{"compound": "ordered SnS₁.₅Te₀.₅", "space_group": "P3m1, No. 156", "system": "Sb at the Te position (Sb_Te), substituted fraction x = 1/4", "method": "MACE-MPA-0 (machine-learned potential)", "remark": "doubtful: it includes the strain energy of another functional's geometry", "substitution energy [eV]": 0.66}
{"compound": "Hf2CN", "space_group": "P-3m1", "system": "Zr substituting for Hf, 1 in 18", "method": "MACE-MPA-0 (machine-learned potential)", "substitution energy [eV]": 0.18}
{"compound": "CuAlSi2O6", "space_group": "C2/c", "system": "Hg substituting for Al, 1 in 4", "method": "SevenNet-0 (machine-learned potential)", "substitution energy [eV]": 7.11}
{"compound": "ordered GaAs₀.₅Sb₀.₅", "space_group": "P3m1, No. 156", "system": "Cd at the Ga position (Cd_Ga) (next to 3 As and 1 Sb), substituted fraction x = 1/18", "method": "DFT-PBE", "substitution energy [eV]": 0.40}
{"compound": "antifluorite magnesium germanide", "system": "P at the Ge position (P_Ge), substituted fraction x = 1/8", "method": "MACE-MPA-0 (machine-learned potential)", "substitution energy [eV]": -0.58}
{"compound": "TaWS₃Se", "space_group": "P3m1, No. 156", "system": "As at the Se position (As_Se), substituted fraction x = 1/4", "method": "SevenNet-l3i5 (machine-learned potential)", "remark": "doubtful: it includes the strain energy of another functional's geometry", "substitution energy [eV]": 0.90}
{"compound": "Ge2PBr", "system": "I substituting for Br in a sheet, 1 in 8", "method": "PET-OMat-S (machine-learned potential)", "substitution energy [eV]": 0.40}
{"compound": "Y2Si2O7", "space_group": "P21/m", "system": "Al substituting for Si (site 2 of 2), 1 in 8", "method": "DFT-PBEsol", "substitution energy [eV]": 3.03}
{"compound": "cadmium metasilicate (CdSiO₃)", "space_group": "R32, No. 155", "system": "Zn at the Cd position (Zn_Cd), substituted fraction x = 1/8", "method": "PET-OMat-S (machine-learned potential)", "substitution energy [eV]": -1.16}
{"compound": "gallium arsenide (GaAs)", "space_group": "P3m1, No. 156", "system": "Fe at the Ga position (Fe_Ga), substituted fraction x = 1/18", "method": "r²SCAN+rVV10", "remark": "doubtful: it includes the strain energy of another functional's geometry", "substitution energy [eV]": 1.66}
{"compound": "1T-TiSe2", "space_group": "P-3m1", "system": "La substituting for Ti, 1 in 9", "method": "r²SCAN+D3(BJ)", "substitution energy [eV]": 0.16}
{"compound": "Al₇Cu", "space_group": "P2/m, No. 10", "system": "Sn at the Al position (Sn_Al) (site 2 of 5), substituted fraction x = 1/28", "method": "DFT-PBEsol", "substitution energy [eV]": 0.68}
{"compound": "cobalt antimony sulfide (CoSbS)", "space_group": "P2₁3, No. 198", "system": "P at the S position (P_S), substituted fraction x = 1/16", "method": "DFT-r2SCAN", "substitution energy [eV]": 1.02}
{"compound": "ordered ScGa₀.₅Al₀.₅O₃", "space_group": "R3, No. 146", "system": "Sn at the Ga position (Sn_Ga), substituted fraction x = 1/4", "method": "PET-OMat-S (machine-learned potential)", "substitution energy [eV]": 1.46}
{"compound": "Ni", "space_group": "Fm-3m", "system": "Zn substituting for Ni, 1 in 27", "method": "DFT-PBEsol", "substitution energy [eV]": -0.45}
{"compound": "Ga₄N₃P", "space_group": "P3m1, No. 156", "system": "Si at the P position (Si_P), substituted fraction x = 1/4", "method": "DFT-PBE", "substitution energy [eV]": 1.14}
{"compound": "BaInBO3F2", "space_group": "P-62c, hexagonal", "system": "zinc substitutional on boron, substituted fraction x = 1/6", "method": "DFT-PBEsol", "substitution energy [eV]": 6.43}
{"compound": "VWS₂Te₂", "space_group": "P3m1, No. 156", "system": "Bi at the Te position (Bi_Te) (next to 3 V), substituted fraction x = 1/8", "method": "PET-OMat-S (machine-learned potential)", "remark": "doubtful: it includes the strain energy of another functional's geometry", "substitution energy [eV]": 0.83}
{"compound": "GaAl₂In₂Y₃N₈", "space_group": "Cm, No. 8", "system": "Ca at the Y position (Ca_Y) (site 3 of 3), substituted fraction x = 1/6", "method": "DFT-PBEsol", "substitution energy [eV]": 2.23}
{"compound": "VFeN2", "space_group": "P-4m2", "system": "Mn substituting for V, 1 in 8", "method": "DFT-PBEsol", "substitution energy [eV]": 0.99}
{"compound": "In₂Zn₃S₆", "space_group": "P3m1, No. 156", "system": "Li at the Zn position (Li_Zn) (site 3 of 3), substituted fraction x = 1/9", "method": "PET-OMat-S+D3(BJ) (machine-learned potential)", "substitution energy [eV]": -1.21}
{"compound": "YGa2N3", "space_group": "P3m1", "system": "Zn substituting for Ga (site 2 of 2), 1 in 8", "method": "r²SCAN+rVV10", "substitution energy [eV]": 2.40}
{"compound": "ordered Mg₀.₁₂₅Cd₀.₁₂₅Zn₀.₇₅O", "space_group": "Cm, No. 8", "system": "P at the O position (P_O) (site 2 of 6), substituted fraction x = 1/16", "method": "PBE+D3(BJ)", "remark": "doubtful: it includes the strain energy of another functional's geometry", "substitution energy [eV]": 4.37}
{"compound": "Zr₆CN₃", "space_group": "R3, No. 146", "system": "O at the N position (O_N) (site 3 of 3), substituted fraction x = 1/9", "method": "SevenNet-0 (machine-learned potential)", "substitution energy [eV]": -1.58}
{"compound": "ordered Cd₀.₂₅Zn₀.₇₅O", "space_group": "P3m1, No. 156", "system": "Li at the Zn position (Li_Zn) (site 2 of 3), substituted fraction x = 1/12", "method": "RPBE", "remark": "doubtful: it includes the strain energy of another functional's geometry", "substitution energy [eV]": 0.62}
{"compound": "ordered Ta₀.₇₅Nb₀.₂₅", "space_group": "Fm3̄m, No. 225", "system": "W at the Ta position (W_Ta) (next to 4 Nb and 4 Ta), substituted fraction x = 1/24", "method": "PET-OMat-S (machine-learned potential)", "substitution energy [eV]": -0.11}
{"compound": "niobium carbide (NbC)", "space_group": "I4/mmm, No. 139", "system": "Ta at the Nb position (Ta_Nb), -0.8% (001) epitaxial strain, dopant fraction 1/16", "method": "SevenNet-l3i5 (machine-learned potential)", "substitution energy [eV]": -0.26}
{"compound": "Zr3N2", "space_group": "R-3c", "system": "O substituting for N, 1 in 12", "method": "DFT-r2SCAN", "substitution energy [eV]": -1.96}
{"compound": "ordered In₀.₅Ga₀.₅S", "space_group": "P6̄m2, No. 187", "system": "Sn at the Ga position (Sn_Ga), substituted fraction x = 1/8", "method": "MS2", "remark": "doubtful: it includes the strain energy of another functional's geometry", "substitution energy [eV]": 1.76}
{"compound": "Al₅Sb₄Bi", "space_group": "I4̄m2, No. 119", "system": "Te at the Bi position (Te_Bi), substituted fraction x = 1/5", "method": "DFT-PBEsol", "remark": "doubtful: it includes the strain energy of another functional's geometry", "substitution energy [eV]": -0.04}
{"compound": "ordered Zn₀.₅Cd₀.₅SnO₃", "space_group": "R3, No. 146", "system": "Ga at the Sn position (Ga_Sn) (site 2 of 2), substituted fraction x = 1/8", "method": "PET-OMAD-S (machine-learned potential)", "substitution energy [eV]": 0.57}
{"compound": "GaAlAs2", "space_group": "Pmn21", "system": "Si substituting for Al, 1 in 8", "method": "PET-OMat-S (machine-learned potential)", "substitution energy [eV]": 1.27}